{"formula": "NV⁻ in 3C-SiC with back Sn, 2% ¹³C and 2.5% ²⁹Si", "xc": "VASP (HSE06) and PyCCE", "a_iso(¹³C) at C1 [MHz]": 76.3, "nuclear memory count per defect centre": 0.447, "effective transverse relaxation time T2* [µs]": 2.50}
{"formula": "NV⁻ in diamond at (−1.5, +1.5, 0)% strain, 3.55% ¹³C", "xc": "Our DFT code (PBE, 216 sites) and PyCCE", "a_iso(¹³C) at C1 [MHz]": 126, "nuclear memory count per defect centre": 1.26, "effective transverse relaxation time T2* [µs]": 0.433, "spin coherence time T2 [ms]": 0.283}